formula & symmetry & system & method & remark & result \\
\hline
HfTi2Al2 & P4/mbm, tetragonal & (1 0 0)-oriented surface, t_film = 14.7 Å & r2SCAN+SOC & - & average DOS within approximately ±0.2 eV of the Fermi level 1.027 states/eV per atom \\
TiNbSi4 & C2/m, monoclinic & (0 0 1)-oriented surface, t_film = 14.3 Å & rVV10 & - & average DOS within approximately ±0.2 eV of the Fermi level 0.466 states/eV per atom \\
Ba6Mg2In & Fmmm, orthorhombic & (1 0 0)-oriented surface, t_film = 12.1 Å & r2SCAN+SOC & - & average DOS within approximately ±0.2 eV of the Fermi level 1.036 states/eV per atom \\
ScGa & Cmcm & - & HISS & - & average DOS within approximately ±0.2 eV of the Fermi level 0.593 states/eV per atom; mean Fermi velocity ⟨vF⟩ 4.006 10⁵ m/s \\
ZrNb2N & P4/nmm, tetragonal & (1 0 0)-oriented surface, t_film = 9.8 Å & DFT-HSE06 & - & average DOS within approximately ±0.2 eV of the Fermi level 0.545 states/eV per atom \\
Ag5Al & - & (10-10)-oriented slab, film thickness ca. 9 Å, Miller–Bravais indices {11-20} in the hexagonal parent, Li substitution at the outermost Ag positions & DFT-r2SCAN & doubtful & average DOS within approximately ±0.2 eV of the Fermi level 0.304 states/eV per atom \\
SrCu2As2 & P4/nmm, tetragonal & (1 0 0)-oriented surface, t_film = 10.6 Å & DFT-HSE06 & - & average DOS within approximately ±0.2 eV of the Fermi level 0.255 states/eV per atom \\
BaSr2RhO5 & Immm, orthorhombic & - & rVV10+SOC & - & average DOS within approximately ±0.2 eV of the Fermi level 0.485 states/eV per atom; largest local spin magnetic moment μ_spin 0.000 Bohr magnetons \\
Mg3PdAu & Cmcm, orthorhombic & - & r2SCAN+rVV10 & - & average DOS within approximately ±0.2 eV of the Fermi level 0.281 states/eV per atom \\
SnGeTe3 & P-31m, trigonal & atomically thin sheet, 2L & BEEF-vdW & - & average DOS within approximately ±0.2 eV of the Fermi level 0.458 states/eV per atom \\
ScZr5Ru4 & P4/mmm, tetragonal & (1 0 1)-oriented surface, t_film = 12.7 Å & SG4 & - & average DOS within approximately ±0.2 eV of the Fermi level 0.903 states/eV per atom \\
Ni3Ge2 & R-3m, rhombohedral & - & WC & - & average DOS within approximately ±0.2 eV of the Fermi level 0.583 states/eV per atom \\
MnRu5Al4 & P4/mmm, tetragonal & (1 1 0)-oriented surface, t_film = 6.3 Å & DFT (LDA) & - & average DOS within approximately ±0.2 eV of the Fermi level 1.093 states/eV per atom; degree of spin polarisation around EF 7.24 %; largest local spin magnetic moment μ_spin 2.818 Bohr magnetons \\
Mg2Pd3Sn2 & R3m, rhombohedral & - & optPBE-vdW & - & average DOS within approximately ±0.2 eV of the Fermi level 0.384 states/eV per atom \\
Ag4Al3 & C2/m, monoclinic & (1 0 0)-oriented surface, t_film = 11.0 Å & HSE12s & doubtful & average DOS within approximately ±0.2 eV of the Fermi level 0.378 states/eV per atom \\
Ba2Ag & I4/mmm, tetragonal & (1 0 0)-oriented surface, t_film = 12.2 Å & HSEsol+SOC & - & average DOS within approximately ±0.2 eV of the Fermi level 0.798 states/eV per atom \\